Calculated properties

r2SCAN run on Sn3 Sr2 Zn1 [No. 8] finished: optical absorption per unit volume of a small spherical particle in water between 400 and 700 nm = 12 μm²/μm³, optical absorption per unit volume of a small spherical particle in water between 700 and 1350 nm = 5.4 μm²/μm³
r2SCAN run on Y4PtSn8 [Pmm2] finished: g(E_F) = 0.35 per eV per atom
r2SCAN run on Fe5 Ga3 [No. 65] finished: Bader partial charge averaged over Fe sites = 0.08 e, Bader partial charge averaged over Ga sites = -0.14 e
r2SCAN run on Ca1 Ge1 Pd2 Si1 [No. 129] finished: number of electrons in occupied 3p states per Si atom = 3.1, centre of gravity of the occupied Si 3p states with respect to the Fermi energy = -3.37 eV
r2SCAN run on Ni1 Rh1 W2 [No. 25] finished: V/N = 13.9 Å³/atom
r2SCAN run on In1 Ir1 Sr1 [No. 62] finished: V/N = 23.8 Å³/atom
r²SCAN+rVV10 run on C7H7N5O3 [No. 2] finished: electron effective mass for density of states calculations = 4.0 mₑ, effective conduction band density of states (300 K) = 2e+20 cm⁻³, energy distance from the lowest conduction band to the next = 0.56 eV, effective mass of holes = 7.6 mₑ, density-of-states mass m_d* for holes = 7.2 mₑ, effective density of states at the valence band edge at 300 K = 4.9e+20 cm⁻³
r2SCAN run on Mg6GeO8 [Fm-3m] finished: compression modulus = 151 GPa
r2SCAN run on Ag1 Ga6 Zn8 [No. 148] finished: optical absorption per unit volume of a small spherical particle in water between 400 and 700 nm = 4.7 μm²/μm³, optical absorption per unit volume of a small spherical particle in water between 700 and 1350 nm = 1.3 μm²/μm³
r2SCAN run on Ir2 Mn1 Zr1 [No. 123] finished: ħω_p (intraband, unscreened) = 4.41 eV, lowest-energy plasmon = 13.97 eV, solar absorptance of an opaque sample = 45 %, VLT (10 nm film) = 15 %, mean interband ε″ (800–2500 nm) = 24
r2SCAN run on Ca1 O6 Os1 Ra2 [No. 225] finished: g(E_F) = 0.53 per eV per atom
r2SCAN run on Ce1 Hg2 [No. 191] finished: net magnetic moment μ = 0.48 Bohr magnetons per atom
r²SCAN+rVV10 run on Ba1 O1 Te1 Zn1 [No. 63] finished: V/N = 23.1 Å³/atom
r2SCAN run on Mo3 Nb4 V1 [No. 47] finished: net magnetic moment μ = 0.00 Bohr magnetons per atom
r2SCAN run on Ga1 Yb2 [No. 62] finished: mean Bader atomic volume of ytterbium = 20.3 Å^3, mean Bader atomic volume of gallium = 37.1 Å^3
r2SCAN run on Hf1 Mg1 Zr6 [No. 123] finished: hyperbolic bandwidth = 0.00 eV, mean interband ε″ (800–2500 nm) = 50
r2SCAN run on Ba(AsF3)(AsF6)2 [P212121] finished: enthalpy of formation = -2.65 eV per atom
r2SCAN run on Al1 N1 Sc1 Zr2 [No. 123] finished: size of the Zr NMR quadrupolar coupling C_Q = 72.0 MHz, highest-frequency Zr NQR line = 21.0 MHz, zz component of the Al electric-field-gradient tensor in its principal axis system = -0.29 ×10²¹ V/m², aluminum electric field gradient (EFG) asymmetry parameter = 0.00, size of the Al NMR quadrupolar coupling C_Q = 1.04 MHz, highest-frequency Al NQR line = 0.313 MHz
r2SCAN run on Bi1 Pd2 [No. 36] finished: plasma frequency = 2.95 eV, root-mean-square Fermi velocity = 4.77 ×10⁵ m/s, ρ_0λ product = 28.7 ×10⁻¹⁶ Ω m², ω_p,min = 2.90 eV, ħω_p (max) = 3.01 eV, ρ_0λ along the best axis = 27.3 ×10⁻¹⁶ Ω m²
r2SCAN run on YRhAu2 [I-4m2] finished: mean Bader atomic volume of yttrium = 13.2 Å^3, mean Bader atomic volume of rhodium = 18.8 Å^3, mean Bader atomic volume of gold = 20.7 Å^3
HSE06 run on Cs1 Cu1 Se2 Zn1 [No. 67] finished: calculated E_g (direct) = 3.26 eV, calculated E_g^SOC = 3.02 eV
r2SCAN run on In1 Mg3 Pd1 [No. 12] finished: size of the In NMR quadrupolar coupling C_Q = 75.1 MHz, highest-frequency In NQR line = 11.7 MHz
r²SCAN+U run on Mg1 Ni2 O4 [No. 8] finished: V/N = 9.9 Å³/atom
r2SCAN run on TiTaPdPt [P4mm] finished: Bader partial charge averaged over Ti sites = 1.39 e, Bader partial charge averaged over Ta sites = 0.60 e, Bader partial charge averaged over Pd sites = -0.78 e, Bader partial charge averaged over Pt sites = -1.22 e